Calculations on Ti4ZrN4 in I4/m (-4.5% biaxial strain in the (001) plane) with DFT (PBEsol) yield a computed energy band gap of 0.00 eV.